Calculated properties

Formula; Space group; Method; Shortest Sc–O bond length [Å]; Shortest Sc–In bond length [Å]
orthorhombic In1 O1 Sc3; No. 63; DFT-r2SCAN; 2.24; 2.99